{"compound": "SrPt₆P₂", "space_group": "Pa3̄", "method": "DFT-r2SCAN", "mass density [g/cc]": 14.20, "energy relative to the most stable decomposition products [meV atom⁻¹]": -39, "E_coh per atom [eV atom⁻¹]": 5.49, "electronic density of states at the Fermi level N(EF) [per eV per atom]": 0.36}
{"compound": "CuBC4N4", "space_group": "P-43m", "method": "r²SCAN+rVV10", "mass density [g/cc]": 1.91, "energy relative to the most stable decomposition products [meV atom⁻¹]": 516, "E_coh per atom [eV atom⁻¹]": 5.82, "observed": "density 1.94 g/cm³ (experimental density, not X-ray)"}
{"compound": "Sr3AgZn", "space_group": "P21/m", "method": "DFT-PBEsol", "mass density [g/cc]": 4.30, "energy relative to the most stable decomposition products [meV atom⁻¹]": 16, "electronic density of states at the Fermi level N(EF) [per eV per atom]": 0.67}
{"compound": "Cu₂CdGeTeSe₃", "space_group": "Cm", "method": "r²SCAN+rVV10", "mass density [g/cc]": 5.84, "energy relative to the most stable decomposition products [meV atom⁻¹]": 18, "E_coh per atom [eV atom⁻¹]": 3.36}
{"compound": "brookite TiO₂", "space_group": "Pbca", "method": "DFT-r2SCAN", "mass density [g/cc]": 4.13, "energy relative to the most stable decomposition products [meV atom⁻¹]": -147, "E_coh per atom [eV atom⁻¹]": 6.76, "observed": "density 4.119 g/cm³ (brookite, 298 K, X-ray diffraction); TiO2 (phase not stated): cohesive energy 6.47 eV per atom"}
{"compound": "PbZrO₄", "space_group": "P2/c", "method": "DFT-PBEsol", "mass density [g/cc]": 7.66, "energy relative to the most stable decomposition products [meV atom⁻¹]": 44}
{"compound": "CaAu₄Ge₂", "space_group": "C2/m", "method": "DFT-r2SCAN", "mass density [g/cc]": 11.20, "energy relative to the most stable decomposition products [meV atom⁻¹]": 31, "E_coh per atom [eV atom⁻¹]": 3.71, "electronic density of states at the Fermi level N(EF) [per eV per atom]": 0.19}
{"compound": "Sc₃GeC", "space_group": "Pm3̄m", "method": "r²SCAN+rVV10", "mass density [g/cc]": 4.21, "energy relative to the most stable decomposition products [meV atom⁻¹]": -52, "E_coh per atom [eV atom⁻¹]": 5.75, "electronic density of states at the Fermi level N(EF) [per eV per atom]": 0.46}
{"compound": "TlHfTe₂", "space_group": "R3̄m", "method": "r²SCAN+rVV10", "mass density [g/cc]": 8.64, "energy relative to the most stable decomposition products [meV atom⁻¹]": 65, "E_coh per atom [eV atom⁻¹]": 4.18, "electronic density of states at the Fermi level N(EF) [per eV per atom]": 0.66}
{"compound": "NdAgO₂", "space_group": "R3̄m", "method": "DFT-r2SCAN", "mass density [g/cc]": 6.37, "energy relative to the most stable decomposition products [meV atom⁻¹]": 22}
{"compound": "TbFe₄Al₈", "space_group": "I4/mmm", "method": "DFT-r2SCAN", "mass density [g/cc]": 5.23, "energy relative to the most stable decomposition products [meV atom⁻¹]": -27, "electronic density of states at the Fermi level N(EF) [per eV per atom]": 0.48}
{"compound": "SrPd₃As₂", "space_group": "C2/m", "method": "DFT-r2SCAN", "mass density [g/cc]": 8.18, "energy relative to the most stable decomposition products [meV atom⁻¹]": -16, "E_coh per atom [eV atom⁻¹]": 4.09, "electronic density of states at the Fermi level N(EF) [per eV per atom]": 0.44}
{"compound": "InAlSeS₂", "space_group": "Cmc2₁", "method": "DFT-r2SCAN", "mass density [g/cc]": 3.90, "energy relative to the most stable decomposition products [meV atom⁻¹]": 28, "E_coh per atom [eV atom⁻¹]": 3.84}
{"compound": "YRhGa₃Ge", "space_group": "Cmcm", "method": "DFT-r2SCAN", "mass density [g/cc]": 7.30, "E_coh per atom [eV atom⁻¹]": 4.29, "electronic density of states at the Fermi level N(EF) [per eV per atom]": 0.212}
{"compound": "HgAuSeF", "space_group": "Pmma", "method": "DFT-r2SCAN", "mass density [g/cc]": 9.68, "energy relative to the most stable decomposition products [meV atom⁻¹]": 172, "E_coh per atom [eV atom⁻¹]": 2.40, "electronic density of states at the Fermi level N(EF) [per eV per atom]": 0.04}
{"compound": "olivine-type Ca₂GeO₄", "method": "DFT-r2SCAN", "mass density [g/cc]": 3.56, "energy relative to the most stable decomposition products [meV atom⁻¹]": -34, "E_coh per atom [eV atom⁻¹]": 5.55, "observed": "density 3.53 g/cm³ (γ, olivine type)"}
{"compound": "Sr₃Pd₂Au₃", "space_group": "P6̄2m", "method": "DFT-r2SCAN", "mass density [g/cc]": 9.05, "energy relative to the most stable decomposition products [meV atom⁻¹]": 43, "E_coh per atom [eV atom⁻¹]": 3.69, "electronic density of states at the Fermi level N(EF) [per eV per atom]": 0.44}
{"compound": "CdBeTe₂", "space_group": "I4̄2d", "method": "DFT-r2SCAN", "mass density [g/cc]": 5.55, "energy relative to the most stable decomposition products [meV atom⁻¹]": 23, "E_coh per atom [eV atom⁻¹]": 2.85}
{"compound": "Mn2Fe3Al3", "space_group": "Immm", "method": "DFT-r2SCAN", "mass density [g/cc]": 5.67, "energy relative to the most stable decomposition products [meV atom⁻¹]": 80, "E_coh per atom [eV atom⁻¹]": 4.08, "electronic density of states at the Fermi level N(EF) [per eV per atom]": 0.50}
{"compound": "Ba₅SnI₅", "space_group": "C2/m", "method": "DFT-r2SCAN", "mass density [g/cc]": 4.48, "energy relative to the most stable decomposition products [meV atom⁻¹]": -3, "E_coh per atom [eV atom⁻¹]": 3.45, "electronic density of states at the Fermi level N(EF) [per eV per atom]": 0.35}
{"compound": "Sc₄TaRu₅", "space_group": "R3̄m", "method": "DFT-r2SCAN", "mass density [g/cc]": 8.93, "energy relative to the most stable decomposition products [meV atom⁻¹]": 2, "E_coh per atom [eV atom⁻¹]": 6.20, "electronic density of states at the Fermi level N(EF) [per eV per atom]": 0.57}
{"compound": "GePN₃", "space_group": "Cc", "method": "DFT-r2SCAN", "mass density [g/cc]": 4.03, "energy relative to the most stable decomposition products [meV atom⁻¹]": 28, "E_coh per atom [eV atom⁻¹]": 4.60}
{"compound": "Ba₂CuZn", "space_group": "P6₃/mmc", "method": "vdW-DF3-opt2", "mass density [g/cc]": 4.68, "energy relative to the most stable decomposition products [meV atom⁻¹]": -2, "electronic density of states at the Fermi level N(EF) [per eV per atom]": 0.88}
{"compound": "MgCu₂", "space_group": "Cmcm", "method": "r²SCAN+rVV10", "mass density [g/cc]": 6.21, "energy relative to the most stable decomposition products [meV atom⁻¹]": 102, "E_coh per atom [eV atom⁻¹]": 3.37, "electronic density of states at the Fermi level N(EF) [per eV per atom]": 0.26, "observed": "MgCu2 (Fd-3m): density 5.76 g/cm³ (single crystal, 298 K)"}
{"compound": "La₂ThB₂N₄", "space_group": "Immm", "method": "DFT-r2SCAN", "mass density [g/cc]": 7.79, "energy relative to the most stable decomposition products [meV atom⁻¹]": -4, "E_coh per atom [eV atom⁻¹]": 6.57, "electronic density of states at the Fermi level N(EF) [per eV per atom]": 0.18}
{"compound": "NiAsO4", "space_group": "I41md", "method": "r²SCAN+U", "mass density [g/cc]": 5.85, "energy relative to the most stable decomposition products [meV atom⁻¹]": 104}
{"compound": "Cd₂Sn₂As₃P", "space_group": "C2", "method": "r²SCAN+rVV10", "mass density [g/cc]": 5.47, "energy relative to the most stable decomposition products [meV atom⁻¹]": 2, "E_coh per atom [eV atom⁻¹]": 2.95}
{"compound": "Hf4AlP", "space_group": "P4/mcc", "method": "DFT-r2SCAN", "mass density [g/cc]": 11.34, "energy relative to the most stable decomposition products [meV atom⁻¹]": 43, "electronic density of states at the Fermi level N(EF) [per eV per atom]": 0.39}
{"compound": "LiLa₂Ir₄Ge₃", "space_group": "P4̄m2", "method": "DFT-r2SCAN", "mass density [g/cc]": 11.47, "energy relative to the most stable decomposition products [meV atom⁻¹]": -5, "E_coh per atom [eV atom⁻¹]": 5.77, "electronic density of states at the Fermi level N(EF) [per eV per atom]": 0.47}
{"compound": "CeVO₄F", "space_group": "C2/m", "method": "r²SCAN+U", "mass density [g/cc]": 4.19, "energy relative to the most stable decomposition products [meV atom⁻¹]": -19}
{"compound": "CaLaFeSnO₆", "space_group": "P2₁", "method": "r²SCAN+U", "mass density [g/cc]": 6.00, "energy relative to the most stable decomposition products [meV atom⁻¹]": 30}
{"compound": "G-phase Sc₆Ni₁₆Ge₇", "method": "DFT-r2SCAN", "mass density [g/cc]": 7.40, "energy relative to the most stable decomposition products [meV atom⁻¹]": -24, "E_coh per atom [eV atom⁻¹]": 4.94, "electronic density of states at the Fermi level N(EF) [per eV per atom]": 0.66}